r²SCAN-L gives NbWMo$_2$Si$_2$Ge$_6$ (space group Imm2, No. 44) a N(E) within ~0.4 eV of E$_F$ of 0.301 states/eV per atom and a formation energy referenced to the Amm2 phases of WMoSiGe$_3$ and NbMoSiGe$_3$ of -0.926 meV per atom.

HSE06 gives zirconium-site sodium ($\mathrm{Na_{Zr}}$) in ZrIrPt$_2$ (space group P4/mmm, No. 123) (1-in-8 replacement) a N(E) within ~0.4 eV of E$_F$ of 0.470 states/eV per atom.

HISS predicts that germanium-site tin ($\mathrm{Sn_{Ge}}$) in Y$_8$GaGe$_3$Te$_4$ (space group R$\bar{3}$m, No. 166) (1-in-6 replacement) has a N(E) within ~0.4 eV of E$_F$ of 0.289 states/eV per atom.

PBEsol predicts that Al substituting for Ga (5-fold site) in Ca2Ir4ZnGa3 (space group P-4m2) (6.67% Al) has a N(E) within ~0.4 eV of E$_F$ of 0.404 states/eV per atom.

rVV10 gives a neutral platinum interstitial ($\mathrm{Pt_{i}}$) in TiSn$_2$PtS$_8$ (space group P2/m, No. 10) (periodic cell with 24 atoms) a N(E) within ~0.4 eV of E$_F$ of 0.192 states/eV per atom.

PBEsol predicts that Sr$_2$Ga$_3$ (space group Cmcm, No. 63) has a N(E) within ~0.4 eV of E$_F$ of 0.603 states/eV per atom, a Hill-averaged shear modulus G$_H$ of 27.57 GPa, a polycrystalline Young's modulus (Hill) of 67.05 GPa, a Poisson's ratio (Voigt–Reuss–Hill average) of 0.216, an aggregate compressional wave velocity V$_P$ of 4.017 km s⁻¹ and a transverse sound velocity v$_t$ of the polycrystalline aggregate of 2.417 km s⁻¹.

PBEsol predicts that In$_2$BiO$_2$ (space group Fmmm, No. 69) has a N(E) within ~0.4 eV of E$_F$ of 0.317 states/eV per atom.

LDA (VWN) predicts that Sc$_6$AlGaO$_2$ (space group Fmmm, No. 69) has a N(E) within ~0.4 eV of E$_F$ of 0.609 states/eV per atom.

PBEsol predicts that magnesium-site gold ($\mathrm{Au_{Mg}}$) in MgYAl$_4$ (space group P$\bar{3}$m1, No. 164) (1-in-6 replacement) has a N(E) within ~0.4 eV of E$_F$ of 0.445 states/eV per atom.

PBEsol predicts that a neutral Pd vacancy in LaPdGaN (space group P4/nmm) (32-atom cell) has a N(E) within ~0.4 eV of E$_F$ of 0.363 states/eV per atom.

rSCAN predicts that Y$_2$Pd$_2$Ga$_3$ (space group C2/m, No. 12) has a N(E) within ~0.4 eV of E$_F$ of 0.547 states/eV per atom.

PBEsol predicts that Zr$_3$MoAl$_2$N$_2$ (space group P3m1, No. 156) has a N(E) within ~0.4 eV of E$_F$ of 0.433 states/eV per atom.

r²SCAN gives ScPtAl (space group Pnma, No. 62) a N(E) within ~0.4 eV of E$_F$ of 0.490 states/eV per atom.

HISS predicts that Pd$_8$InAl$_2$ (space group P$\bar{1}$, No. 2) has a N(E) within ~0.4 eV of E$_F$ of 0.257 states/eV per atom.

mBEEF predicts that silicon-site bismuth ($\mathrm{Bi_{Si}}$) in Ti$_3$Si (space group Cmcm, No. 63) (1-in-8 replacement) (remark: doubtful: the cells may differ in a second way, such as a distortion that only some of them made, so their differences needn't come from the stated change) has a N(E) within ~0.4 eV of E$_F$ of 0.978 states/eV per atom.

HSE03 predicts that Ca$_2$AgIn$_5$ (space group I4/mmm, No. 139) has a N(E) within ~0.4 eV of E$_F$ of 0.420 states/eV per atom.

r²SCAN predicts that CaRuFeSi2 (space group I-4m2) has a N(E) within ~0.4 eV of E$_F$ of 0.678 states/eV per atom.

r²SCAN predicts that Fe25Ir2 (space group R3m) (far pair) has a N(E) within ~0.4 eV of E$_F$ of 0.909 states/eV per atom, a spin polarisation of the electronic states near the Fermi level of -50.29 % and a maximum site-projected spin moment of 2.701 Bohr magnetons.

r²SCAN gives a neutral magnesium vacancy ($\mathrm{V_{Mg}}$) (next to 6 Ag and 8 Mg) in Mg$_4$Ag$_3$ (space group R$\bar{3}$, No. 148) (periodic cell with 28 atoms) a N(E) within ~0.4 eV of E$_F$ of 0.305 states/eV per atom.

r²SCAN predicts that cobalt-site iron ($\mathrm{Fe_{Co}}$) in ScCoTiSi$_2$ (space group C2/m, No. 12) (1-in-6 replacement) has a N(E) within ~0.4 eV of E$_F$ of 0.580 states/eV per atom.

HSE06 predicts that a neutral oxygen interstitial defect ($\mathrm{O_{i}}$) in ordered Sn$_{0.4}$Ge$_{0.6}$ (space group Cm, No. 8) (periodic cell with 30 atoms) has a N(E) within ~0.4 eV of E$_F$ of 0.037 states/eV per atom.

optB86b-vdW predicts that a neutral gold interstitial ($\mathrm{Au_{i}}$) in Au$_{12}$AgZn$_3$ (space group P4/mmm, No. 123) (periodic cell with 32 atoms) (remark: doubtful) has a N(E) within ~0.4 eV of E$_F$ of 0.273 states/eV per atom.

LAK gives a neutral aluminum-on-molybdenum antisite defect ($\mathrm{Al_{Mo}}$) in TiNbMoAl$_5$ (space group P4/mmm, No. 123) (periodic cell with 32 atoms) a N(E) within ~0.4 eV of E$_F$ of 0.432 states/eV per atom.

r²SCAN+D3(BJ) gives niobium-site antimony ($\mathrm{Sb_{Nb}}$) in Ta$_2$NbMoSe$_8$ (space group P$\bar{6}$m2, No. 187) (1-in-4 replacement) (remark: doubtful: the cells may differ in a second way, such as a distortion that only some of them made, so their differences needn't come from the stated change) a N(E) within ~0.4 eV of E$_F$ of 0.433 states/eV per atom.